Simulation summary

Ir2 Pd1 Sn3 Y3 [P-62m, #189] by r2SCAN -> n(Sn 5s) per atom summed over filled states 1.3, normalized first moment of the occupied Sn 5s projected density of states about EF -7.99 eV, n(Sn 5p) per atom summed over filled states 2.8, normalized first moment of the occupied Sn 5p projected density of states about EF -3.07 eV
C1 La8 Rh2 [C2/m, #12] by r2SCAN -> total magnetic moment per atom 0.05 μB per atom
Cr1 Fe1 Rb1 S3 [P2_1/m, #11] by r2SCAN -> average Bader charge of Rb 0.83 e, average Bader charge of Fe 0.90 e, average Bader charge of Cr 1.39 e, average Bader charge of S -1.04 e
Ho2 S4 Sr1 [Pnma, #62] by r2SCAN -> ΔE(VB1–VB2) 0.06 eV